Simulation summary

Formula & System & Theory & Remark & Result \\
\hline
free-standing (100) slab of polar orthorhombic (Pca21) ZrO$_{2}$ with 2 cation layers & polarization along c, H$_{2}$O adsorbed on both sides, 2 per side per 26 Å² surface cell & r²SCAN+rVV10 & not checked against measurements & mean bond length of O bound to 2 cations (at the surface) 2.01 Å; mean Bader charge of O bound to 2 cations (at the surface) -1.26 e; mean bond length of O bound to 3 cations (at the surface) 2.15 Å; mean Bader charge of O bound to 3 cations (at the surface) -1.35 e; mean bond length of O bound to 4 cations (at the surface) 2.19 Å; mean Bader charge of O bound to 4 cations (at the surface) -1.33 e \\
Ga$_{2}$O$_{3}$ (amorphous) & O atom (bonded to 3 Ga at 1.84 to 2.10 Å), melt-quench model no. 2, without defects & HSE06 on r²SCAN geometries & such values missed their lab check; a learned potential made the glass & quadrupole coupling C_Q of ¹⁷O 3.93 MHz \\
LaF$_{3}$(0001) & reaction La* + 3 F* + N2H4(g) → La vacancy + LaF3(N2H4)(g) at a top La atom (originally bonded to 9 F), in-plane supercell area: 1.33 nm2 & rev-vdW-DF2//r²SCAN+rVV10 & not checked against measurements & overall reaction energy per atom removed 4.31 eV \\
WC-type tantalum nitride & - & PBEsol & not checked against measurements & product ρλ of resistivity and mean free path (constant mean free path, along a) 154 ×10⁻¹⁶ Ω m²; product ρλ of resistivity and mean free path (constant mean free path, along c) 270 ×10⁻¹⁶ Ω m²; product ρλ of resistivity and mean free path (constant mean free path, averaged over directions) 180 ×10⁻¹⁶ Ω m² \\